Calculated properties

Au5Zn4Ge (P4/mmm), (101) surface, 9.4 Å film
functional: DFT-PBEsol
specific surface energy: 1.14 J m-2

(100) PbS5Sn4 surface (I4), 4.6-Å-thick slab
functional: r2SCAN+SOC
remark: doubtful: it includes the strain energy of another functional's geometry
specific surface energy: 0.22 J m-2

CCeMo2Si2 (P4/mmm)
functional: r2SCAN+D3(BJ)-ATM
N(E) within ~0.4 eV of EF: 1.136 states/eV per atom

CoNiPt2 (I4/mmm)
functional: DFT-PBEsol
net spin moment: 0.80 μ_B/atom

Sc6Al2O (Fm-3m), (111) surface, 10.1 Å film
functional: DFT-PBEsol
vacuum work function: 3.88 eV

NZnZr2 (R-3m)
functional: r2SCAN+rVV10
N(E) within ~0.4 eV of EF: 0.436 states/eV per atom

(10-10) PdZn5 surface (P-62m), 8.2-Å-thick slab
functional: DFT (r2SCAN)
N(E) within ~0.2 eV of EF: 0.227 states/eV per atom

(10-11) nickel stannate surface (R-3), 8.6-Å-thick slab
functional: WC
specific surface energy: 1.53 J m-2

CaGa4Pd2Ru (R-3m)
functional: hybrid DFT (HSE06)
N(E) within ~0.4 eV of EF: 0.299 states/eV per atom

Ag2CrO2 (P-3m1), neutral Ag on the Cr site (Ag_{Cr}), 35-atom simulation cell, with respect to the elemental phases
functional: DFT (r2SCAN)
E_form: 6.68 eV

Al6CaPd4 (P-6m2), Ni atom occupying a Pd lattice site (Ni_{Pd}) (9-fold site), site fraction 1/12
functional: DFT (r2SCAN)
energy of substitution: 0.30 eV

Ba3Ca (Fm-3m), neutral Ca vacancy, 32-atom cell
functional: DFT-PBEsol
N(E) within ~0.4 eV of EF: 1.604 states/eV per atom

C3N6Sc2 (C2/m), neutral Sc vacancy (V_{Sc}), 33-atom supercell
functional: r2SCAN+rVV10
net spin magnetisation per cell: 3 Bohr magnetons
maximum local spin moment: 0.216 Bohr magnetons

PSiTa (P4/nmm)
functional: PET-OMat-S (machine-learned potential)
softest optical mode frequency at q = 0 (negative if unstable): 117.7 cm-1

tungsten diselenide (P-6m2), Ta atom occupying a W lattice site (Ta_{W}) (site 1 of 3), site fraction 1/12
functional: DD-PBE0
remark: doubtful
net spin magnetisation per cell: 0.500 Bohr magnetons
maximum local spin moment: 0.121 Bohr magnetons

Ir7Si6Ti4 (Im-3m), vanadium atom occupying a Ti lattice site, site fraction 1/8
functional: DFT-PBEsol
energy of substitution: 1.43 eV

Zr3Zn3N (Fd-3m), Li substituting for Zn (6-fold site), 1 in 12
functional: r2SCAN+SOC
N(E) within ~0.4 eV of EF: 0.651 states/eV per atom

InRh2Sn (I4/mmm)
functional: SCAN+rVV10
N(E) within ~0.2 eV of EF: 0.439 states/eV per atom
average vF: 5.810 10⁵ m/s

(11-20) AuC2Ti4Zn surface (P-6m2), 4.5-Å-thick slab
functional: hybrid DFT (HSE06)
calculated bandgap: 0.00 eV

NY5 (R-3m)
functional: DFT-PBEsol
bulk modulus B0: 56 GPa

BaNi2P3 (P21/c)
functional: DFT-PBEsol
N(E) within ~0.4 eV of EF: 0.314 states/eV per atom

BaMgIn3Ga (P3m1)
functional: optB86b-vdW
N(E) within ~0.4 eV of EF: 0.512 states/eV per atom

Hf2S2Se4Ta (P3m1), neutral Ta vacancy (V_{Ta}), 36-atom supercell
functional: rVV10
N(E) within ~0.4 eV of EF: 0.227 states/eV per atom

YPt5Al2 (I4/mmm), (100) surface, 6.1 Å film
functional: optB88-vdW
vacuum work function: 4.58 eV